1. W3Co (Pm-3n, cubic), on the lattice of V3Co: GGA-PBEsol (remark: doubtful: two programs disagree under PBEsol) largest atomic spin magnetic moment 0.053 μB
2. In2Ga3P3As2 (R3m, rhombohedral), +1.5% biaxial strain in the (11-20) plane: r²SCAN cell parameter a 4.076 Å, lattice constant c 50.50 Å, volumetric mass density 4.728 g/cm3, average nearest-neighbour interatomic distance 2.448 Å, minimum distance from As to its nearest neighbors 2.463 Å, maximum first-shell bond length around arsenic 2.669 Å
3. HfZrS4 (P2/m, monoclinic): vdW-DF3-opt2 (remark: doubtful: it includes the strain energy of another functional's geometry) E_f -1.73 eV atom⁻¹
4. Cd2Si2P3Sb (C2, monoclinic), on the lattice of Cd2Si2P3As: HSE06 theoretical VBM–CBM gap 1.31 eV
5. Hf2VS3Se3 (P3m1): rVV10 lowest q = 0 optical phonon frequency ν_opt (minus sign if imaginary) -167.8 cm⁻¹
6. In3Ga3NAs5 (Pmm2): r2SCAN+SOC E_f -0.27 eV atom⁻¹
7. ZrNbCSn (P-3m1, trigonal): LDA N(E) within ~0.2 eV of EF 0.385 states/eV per atom
8. CrMoNi8 (P4/m): MS2 theoretical VBM–CBM gap 0.00 eV
9. TaRu5Si4 (P4/mmm, tetragonal), at 8 GPa: HSEsol theoretical VBM–CBM gap 0.00 eV
10. Ca2MgCo2 (Immm, orthorhombic): r²SCAN (remark: doubtful: it relaxed to a cell whose proportions differ from the given one's by over 8%) N(E) within ~0.2 eV of EF 0.684 states/eV per atom, spin polarization ratio near the Fermi energy -29.45 %, largest atomic spin magnetic moment 1.788 μB
11. CaGa3Al (I4mm): SevenNet-0 (machine-learned potential) lowest q = 0 optical phonon frequency ν_opt (minus sign if imaginary) 42.82 cm⁻¹
12. Hf3SiO8 (I-42m), on the lattice of Hf3GeO8: optB88-vdW theoretical lowest direct bandgap 4.681 eV
13. B19 TiPt (Pmma, orthorhombic), +1.5% uniaxial strain along [001]: HSE06 theoretical VBM–CBM gap 0.00 eV
14. KSeS7 (Cm): rVV10 cell volume per atom 27.2 Å3/atom
15. Sc2Pd2Zn (Immm, orthorhombic): MACE-MPA-0 (machine-learned potential) shear modulus (VRH average) 25.45 GPa, isotropic Young's modulus in the Voigt–Reuss–Hill (VRH) scheme 69.71 GPa, Poisson's ratio (Hill) 0.369, polycrystalline longitudinal elastic wave velocity vl 4.312 km/s, polycrystalline transverse sound velocity 1.962 km/s, elastic-constant Debye temperature TD 249.0 K
16. AlGa3AsSb3 (Pmm2, orthorhombic): r²SCAN hole conductivity effective mass (directional harmonic mean) 0.108 mₑ
17. L12 MnNi3 (Pm-3m, cubic), +2% uniaxial strain along [001]: r²SCAN net magnetic moment μ 1.39 μ_B/atom; vs experimental value: unstrained MnNi3 (Cu3Au type, Pm-3m): saturation moment per atom = 1.1 μB (0 K, ordered)
18. Mg2Cd3S4Se (R3m, rhombohedral): HSE06 cell volume per atom 25.0 Å3/atom
19. YFI2 (P6_3/mmc, hexagonal), +3% biaxial strain in the (11-20) plane: r2SCAN+D3(BJ) E_strained − E_unstrained 7.173 meV/atom, mean biaxial stress (tension positive) 1.224 GPa
20. ZrHfPt (P4/nmm): GGA-PBEsol K0 157 GPa
21. LiCa2PO (P4/mmm): r2SCAN+D3(BJ) cell volume per atom 16.9 Å3/atom
22. Cs2SrZn2Se2S2 (C2/m, monoclinic): PET-OMAD-S+D3(BJ) (machine-learned potential) shear modulus (VRH average) 19.49 GPa, isotropic Young's modulus in the Voigt–Reuss–Hill (VRH) scheme 48.81 GPa, frequency of the highest optical mode at Γ in the computed cell 322.4 cm⁻¹, alloy formation enthalpy from the C2/m parent compounds Cs2SrZn2Se4 and Cs2SrZn2S4 -6.161 meV/atom, Poisson's ratio (Hill) 0.252, polycrystalline longitudinal elastic wave velocity vl 3.483 km/s
23. CsRb2Ir3S6 (Cm): DD-RSH-CAM theoretical VBM–CBM gap 2.74 eV
24. Mg4Au4AlGa3 (P-43m): PET-OMAD-S (machine-learned potential) shear modulus (VRH average) 21.88 GPa, isotropic Young's modulus in the Voigt–Reuss–Hill (VRH) scheme 59.65 GPa, frequency of the highest optical mode at Γ in the computed cell 275.8 cm⁻¹, alloy formation enthalpy from the F-43m parent compounds MgAuGa and MgAuAl -0.295 meV/atom, Poisson's ratio (Hill) 0.363, polycrystalline longitudinal elastic wave velocity vl 3.595 km/s
25. Au2HgGeS2Te2 (C2, monoclinic): GGA-PBEsol (remark: doubtful) hole conductivity effective mass (directional harmonic mean) 0.699 mₑ
26. AlN (P63/mmc): GGA-PBEsol E_f -1.20 eV atom⁻¹; vs experimental value: AlN (wurtzite, P63mc): formation enthalpy = -318.4 kJ/mol (300 K)
27. RhSi2 (Fm-3m, cubic): r²SCAN E_f -0.50 eV atom⁻¹
28. HfAu2 (I4/mmm, tetragonal): HSE06 cell volume per atom 18.4 Å3/atom
29. La2YTl3Se6 (C2/m): r²SCAN hole conductivity effective mass (directional harmonic mean) 0.332 mₑ, frequency of the highest optical mode at Γ in the computed cell 168.9 cm⁻¹, alloy formation enthalpy from the R-3m parent compounds LaTlSe2 and YTlSe2 4.623 meV/atom
30. CrAu3 (Pm-3m, cubic): HSE06 cell volume per atom 17.2 Å3/atom
31. WNi2 (Immm): GGA-PBEsol K0 279 GPa
32. YPdAu4 (R3m, rhombohedral): MACE-MPA-0 (machine-learned potential) (remark: without LO-TO splitting) top zone-centre optical mode 228 cm⁻¹